DFT results

Calculations on CH3NH adspecies on the Si-terminated (011) surface of PtSi (cell axes b < a < c) with RPBE//rev-vdW-DF2 (remark: the same calculation in rev-vdW-DF2 missed its lab check) yield a formation energy referenced to gas-phase CH4, NH3 and H2 of 0.29 eV. Calculations on MoH2(cyclo[CCHCHCHCH])Cp adsorbed on Si-terminated tetragonal MoSi2(112) with r2SCAN+rVV10//rev-vdW-DF2 (remark: the same calculation in rev-vdW-DF2 missed its lab check) yield a formation energy relative to Mo(s), CH4(g) and H2(g) of 11.10 eV. With DD-PBE0, we obtain for O interstitial in amorphous Ga2O3 (at a site where it rests at charge 0 as a peroxide ion, with O bonded to Ga at 2.14 Å, Ga at 2.16 Å, and O bonded to Ga at 1.84 Å, Fermi level at the conduction band minimum, against ½O2) (remark: a learned potential made the glass; not checked against measurements, and a related check on crystals missed; a single hole may be bound too weakly; one site in one model) an energy of formation for charge state -1 of -1.23 eV. With r2SCAN+rVV10//rev-vdW-DF2, we obtain for CH2CH(CH2)O on Mo(110) (remark: the same calculation in rev-vdW-DF2 missed its lab check) a formation energy referenced to gas-phase CH4, H2O and H2 of 1.30 eV.